First-principles data

## interstitial H at the Al-terminated θ-CuAl₂(001)/Ta-terminated WC-type TaN(0001) coincidence interface, ground-state interstitial site, one solute per 1.08 nm² of interface, 3:15 surface-cell match, rotation angle 15°, TaN under 0.1% and -3.7% in-plane strain
r²SCAN results
remark: not checked against measurements; an idealized interface, with no sites tried inside the TaN
ΔE for moving the solute from an interstitial site in bulk CuAl₂ to the segregation site (negative = downhill): -0.35 eV